Formula & Space group & Case & Method & Remark & Result \\
\hline
SrHOBr & C2/m & (010) surface, 8.5 Å film & MS1 & - & E$_{vac}$ − E$_{CBM}$ 1.34 eV \\
Sr$_{4}$Mg$_{3}$Zn$_{2}$ (110) surface & C2/m & thickness t = 8.5 Å & r2SCAN+rVV10 & - & work function Φ 2.65 eV \\
Fe$_{2}$PdPt$_{5}$ & I4/mmm & - & PBEsol & not the ground state & density 17.36 g/cm3; mean nearest-neighbor separation 2.722 Å; lattice parameter a 5.447 Å; cell parameter along the c axis 7.695 Å; mean bond length at the Pd site for 12-fold coordination 2.723 Å; mean bond length at the Pt site for 12-fold coordination 2.723 Å \\
SrCaB$_{4}$C$_{4}$ & I422 & - & r2SCAN & - & ΔH$_{f}$ -0.44 eV/atom \\
ZrMn$_{6}$AlSn$_{5}$ & P$\bar{6}$m2 & - & PET-OMat-S (machine-learned potential) & - & C44 57.44 GPa; Voigt-Reuss-Hill Poisson ratio ν$_{VRH}$ 0.193; longitudinal sound velocity v$_{l}$ (polycrystalline) 4.831 km/s; polycrystalline shear wave velocity 2.980 km/s; Θ$_{D}$ (elastic) 381.2 K \\
CoPtNi$_{2}$Si$_{5}$ & P3m1 & - & PBEsol & - & ΔH$_{f}$ -0.46 eV/atom \\
CrCo$_{2}$ (010) surface & Cmcm & thickness t = 19.1 Å & MEAM (force field) & - & surface energy per unit area 1.94 J/m² \\
RbKZnGe & Amm2 & neutral point defect $\mathrm{K_{i}}$, supercell size: 32 atoms & AM05 & doubtful & total magnetic moment per cell 0.166 μB; largest on-site spin moment 0.030 μB \\
LaPt & Cmcm & (100) surface, 5.9 Å film & PBEsol & - & density of states N(E) averaged over approximately E$_{F}$ ± 0.2 eV 0.587 states/eV per atom \\
AuTi3N & Pm-3m & - & PBEsol & - & density of states N(E) averaged over approximately E$_{F}$ ± 0.4 eV 0.858 states/eV per atom; degree of spin polarisation around E$_{F}$ 2.13 %; largest on-site spin moment 0.035 μB \\
Y$_{3}$MnAl$_{3}$Ge$_{2}$ (10$\bar{1}$0) surface & P$\bar{6}$2m & thickness t = 11.9 Å & MS0 & not the ground state & density of states N(E) averaged over approximately E$_{F}$ ± 0.2 eV 0.378 states/eV per atom; degree of spin polarisation around E$_{F}$ -48.07 %; largest on-site spin moment 3.082 μB \\
Au$_{2}$Ag$_{3}$Cu$_{2}$ (110) surface & Cmmm & thickness t = 12.0 Å & HSE06 & - & work function Φ 4.33 eV \\
Sc$_{2}$NiAs (010) surface & Amm2 & thickness t = 7.3 Å & HSE06 & doubtful: it includes the strain energy of another functional's geometry & surface energy per unit area 1.63 J/m² \\
Sc4GaC2Sb & P-6m2 & - & PBEsol & - & C33 191.1 GPa; C44 56.39 GPa; Voigt-Reuss-Hill Poisson ratio ν$_{VRH}$ 0.235; longitudinal sound velocity v$_{l}$ (polycrystalline) 6.225 km/s; polycrystalline shear wave velocity 3.663 km/s; Θ$_{D}$ (elastic) 468.8 K \\
Ta$_{5}$Mo$_{4}$ & I4/mmm & - & PET-OMat-S (machine-learned potential) & - & shear modulus (VRH average) 69.10 GPa; polycrystalline Young's modulus (Hill) 187.5 GPa; C11 324.7 GPa; C12 167.0 GPa; C13 158.2 GPa; C33 345.8 GPa \\
Ru3CuAl6 & Amm2 & (010) surface, 4.3 Å film & r2SCAN & doubtful & density of states N(E) averaged over approximately E$_{F}$ ± 0.2 eV 0.484 states/eV per atom \\
YO & R$\bar{3}$m & - & PBEsol & - & calculated VBM–CBM gap 0.00 eV \\
BeZnSe$_{2}$ & Pmc2$_{1}$ & - & PBEsol & - & ΔH$_{f}$ -0.71 eV/atom \\
Nb$_{2}$Co$_{3}$Cu (110) surface & Ama2 & thickness t = 8.5 Å & PBEsol & - & surface energy per unit area 2.78 J/m² \\
LuY2FeCo8 & R3m & - & SevenNet-0 (machine-learned potential) & - & ΔH$_{f}$ -0.21 eV/atom \\
Ir$_{2}$Ga & P2/m & neutral point defect $\mathrm{V_{Ga}}$, Ga-rich environment, 24 atoms per supercell & SOGGA & doubtful: it includes the strain energy of another functional's geometry & formation enthalpy 3.04 eV \\
K3ScTa2O9 & P-3m1 & W substituting for Ta, 1 in 6 & PBEsol & - & density of states N(E) averaged over approximately E$_{F}$ ± 0.4 eV 0.505 states/eV per atom \\
Ta$_{4}$NbGe$_{3}$ & I4/mcm & - & HSE06 & - & calculated VBM–CBM gap 0.00 eV \\
FeSb2Se4 & P-1 & As substituting for Se (site 2 of 4), 1 in 16 & PBEsol & not the ground state & density of states N(E) averaged over approximately E$_{F}$ ± 0.4 eV 0.641 states/eV per atom; degree of spin polarisation around E$_{F}$ -29.80 %; total magnetic moment per cell 9.912 μB; largest on-site spin moment 3.037 μB \\
L12 FePd$_{3}$ & Pm$\bar{3}$m & point defect $\mathrm{Sc_{Pd}}$, substituted fraction x = 1/24 & PET-OMat-S (machine-learned potential) & - & substitution energy E$_{sub}$ -1.75 eV \\
Ti$_{3}$GaC & C2/m & point defect $\mathrm{Ta_{Ti}}$ (next to 1 C), substituted fraction x = 1/18 & optB88-vdW & - & density of states N(E) averaged over approximately E$_{F}$ ± 0.4 eV 0.774 states/eV per atom \\
KBaHgSb (110) surface & F$\bar{4}$3m & thickness t = 5.8 Å & N12-SX & - & E$_{vac}$ − E$_{CBM}$ 1.66 eV \\
Nb$_{2}$WMoSe$_{8}$ & P1 & neutral point defect $\mathrm{V_{Nb}}$ (site 1 of 2), supercell size: 24 atoms & rVV10 & - & density of states N(E) averaged over approximately E$_{F}$ ± 0.4 eV 0.493 states/eV per atom \\
Y$_{6}$Rh$_{5}$Cu (010) surface & Cmmm & thickness t = 14.3 Å & HISS & - & work function Φ 3.40 eV \\
FeCo$_{2}$Ni$_{2}$ (11$\bar{2}$0) surface & R3m & thickness t = 3.7 Å & LDA & - & magnetization M 1.55 μB/atom \\
Ca$_{3}$MgIn & Cmcm & - & HSE06 & doubtful: it includes the strain energy of another functional's geometry & ΔH$_{f}$ -0.26 eV/atom \\
Ta$_{4}$Ru$_{5}$Zn & P4/mmm & - & HSE12 & doubtful & density of states N(E) averaged over approximately E$_{F}$ ± 0.2 eV 0.501 states/eV per atom \\